DFT results

a-As16Si8Te59.3Se16.7; r2SCAN+D3 (remark: a learned potential made the glass); ΔEf: 0.0254 eV atom⁻¹
a-Ge26Si7Sb5S49.6Se12.4; r2SCAN+D3 (remark: a learned potential made the glass); ΔEf: -0.328 eV atom⁻¹
a-Si0.95La0.05O1.536N0.293; r²SCAN (remark: a learned potential made the glass); ΔEf: -2.599 eV atom⁻¹
a-Ge33Si17Ga6Se44; r2SCAN+D3 (remark: a learned potential made the glass); ΔEf: -0.162 eV atom⁻¹
a-Mg0.48Si0.44Ti0.08O1.163N0.238; r²SCAN (remark: a learned potential made the glass); ΔEf: -2.607 eV atom⁻¹
a-Si0.39Al0.3La0.19Ta0.12O1.32N0.33; r²SCAN (remark: a learned potential made the glass); ΔEf: -2.746 eV atom⁻¹
amorphous 83.7SiO2-16.3Ta2O5 (mol%); r²SCAN (remark: a learned potential made the glass); ΔEf: -2.916 eV atom⁻¹
a-As15Se85; r2SCAN+D3 (remark: a learned potential made the glass); ΔEf: 0.0569 eV atom⁻¹
a-SiO1.381N0.413; r²SCAN (remark: a learned potential made the glass); ΔEf: -2.381 eV atom⁻¹
a-Si18Sb7Se75; r2SCAN+D3 (remark: a learned potential made the glass); ΔEf: -0.232 eV atom⁻¹
a-Ge39Se52.5S8.5; r2SCAN+D3 (remark: a learned potential made the glass); ΔEf: -0.189 eV atom⁻¹
amorphous 73.4SiO2-17.7Ta2O5-8.9Y2O3 (mol%); r²SCAN (remark: a learned potential made the glass); ΔEf: -3.03 eV atom⁻¹
a-Si0.83Ta0.17O1.731N0.236; r²SCAN (remark: a learned potential made the glass); ΔEf: -2.618 eV atom⁻¹
a-As40S38.4Se21.6; r2SCAN+D3 (remark: a learned potential made the glass); ΔEf: -0.0524 eV atom⁻¹
a-As41Te40.1S18.9; r2SCAN+D3 (remark: a learned potential made the glass); ΔEf: 0.0631 eV atom⁻¹
amorphous 57.1SiO2-25.7Al2O3-17.1Ta2O5 (mol%); r²SCAN (remark: a learned potential made the glass); ΔEf: -2.972 eV atom⁻¹